Computed values

At the PBEsol level, BiEu2Sb2 [Immm] shows a calculated density of 8.430 g/cm^3, an avg. NN distance r_NN of 3.186 Å, an a of 4.412 Å, a lattice constant b of 7.669 Å, a c of 8.808 Å and an average of the 8 shortest interatomic distances from the Eu site of 3.326 Å. According to PBEsol, BaLi4P2 [R-3m] has a V/N of 19 Å³/atom.